DFT results

Calculations on a single Co adatom on Zn(0001) with r2SCAN+rVV10 (remark: the adatom is metastable, as it's lower once it enters or rearranges the surface; functionals disagree on its spin) yield a nearest-neighbor Zn distance at the lowest-energy site of 2.36 Å, an adsorption height at the most stable site, measured from the clean surface's topmost atom of 1.67 Å, a Bader charge at the preferred adsorption site of 0.01 e and a magnitude of the adatom's Hirshfeld magnetic moment (spin only) at the lowest-energy site of 2.17 Bohr magnetons.
Calculations on the band of the rock of NH2 bonded to Si (one mode per cell) at the reacting site before the step N-H* + N-HfCl3* → (N)2HfCl2* + HCl (earlier: HfCl4 binds at N-H and loses Cl as HCl) on β-Si₃N₄(0001) functionalized with NH₂ at 6.0/nm² and NH at 6.0/nm² (cell area 1.5 nm²) with DFT (PBEsol) (remark: not checked against measurements; less sure, as it couples to atoms that were held) yield an IR intensity per cell with the field normal to the surface of 4.9 km/mol.
Calculations on one CH4 molecule in a-GeSe₂ (at the transition state in the bottleneck of one simulation cell, centered 2.25 Å from the nearest atom of the unperturbed glass, shortest contact H···Se 2.77 Å) with r2SCAN+rVV10 (remark: a learned potential made the glass) yield a 13th highest harmonic eigenfrequency of the guest with the glass immobilised of 190 cm-1 and a 14th highest harmonic eigenfrequency of the guest with the glass immobilised of 170 cm-1.
With HSE06 hybrid DFT, we obtain for hafnium replacing germanium neighboring aluminum replacing germanium in α-quartz GeO₂ (space group #152) (0 charge state, S = 1/2, symmetry close to C1) (remark: HSE06, which gave the structure, may spread the hole too far) an integrated spin density summed over all Al sites of -0.01 electrons, an integrated spin density summed over all Ge sites of 0.00 electrons, an integrated spin density summed over all Hf sites of -0.01 electrons and an integrated spin density summed over all O sites of 1.02 electrons.
With r2SCAN + transition-state theory with r2SCAN vibrations, we obtain for V_W-V_Si divacancy in WSi₂ (space group #139) (remark: this method missed its lab check on diffusion in compounds; a lower path may exist; uses lower magnetic states in which it wasn't relaxed) a log10 D_defect (cm²/s) at 300 °C, in-plane (⊥ c) of -38.8.
With HISS + one-dimensional multiphonon theory with HSE06 coupling, we obtain for an oxygen vacancy neighboring carbon replacing oxygen in monoclinic Ga₂O₃ (at O sites with 3 Ga neighbors (average 1.91 Å) and 4 Ga neighbors (average 2.01 Å), spin moment 1 μB in the +1 charge state and 0 μB in the 0 charge state, with the +1 charge state in a metastable structure) (remark: one charge is never the lowest (negative U); the host also self-traps holes; from an extrapolated curve; such values missed their lab check badly, and real capture can be far faster) a direct multiphonon hole capture cross-section at 300 K, charge state 0 of 1e-21 cm².
With DFT (PBEsol), we obtain for the band of the symmetric Si-O stretch of O bonded to Ga and Si (mixed with the Ga-O stretch of O bonded to Ga and Si; one mode per cell) at the reacting site after the step O-H* + O-SiH2(NEt2)* → (O)2SiH2* + HNEt2 (earlier: SiH2(NEt2)2 binds at O-H and loses NEt2 as HNEt2) on amorphous InGaZnO₄ slab bearing 6.9 OH per square nanometer of surface (cell area 1.2 nm²) (remark: not checked against measurements; one small patch, and a learned potential made the glass; the product may have lower forms) an IR intensity per cell with the field normal to the surface of 7.4 km/mol.
Calculations on the band of the C-H stretch of CH bonded to two C and two Ta (4 modes per cell) at the reacting site after the step RuCp2 → Ru(C5H5)* + C5H5* on bare Ta(110) (1.2 nm² cell) with r2SCAN+rVV10 (remark: the product may have lower forms) yield an average length of the stretching bonds of 1.092 Å and a Cartesian harmonic force constant k coupling the two atoms along their bond of 30.3 eV/Å².